neutral Si–N hydrolysis of SiF<sub>3</sub>-NHSiH<sub>3</sub> (Si3N4 cluster model) in water (2 further explicit waters, in pure water, associative path) was studied in ωB97M-V/SMD//B3LYP-D4 (remark: this method missed its lab check), where its Gibbs energy of the third intermediate relative to the separated reactants (adduct, 25 °C) equals 16.8 kJ/mol, its Gibbs energy of the fourth transition state relative to the separated reactants (H transfer, 25 °C) equals 23.8 kJ/mol, its Gibbs energy of the fourth intermediate relative to the separated reactants (adduct, 25 °C) equals -19.4 kJ/mol and its Gibbs energy of the product complex relative to the separated reactants (25 °C) equals -45.8 kJ/mol.